DFT results

1. Na2Hg (I4/mcm, tetragonal): PBEsol (remark: doubtful) density of states within about 0.2 eV of the Fermi level 0.424 states/eV per atom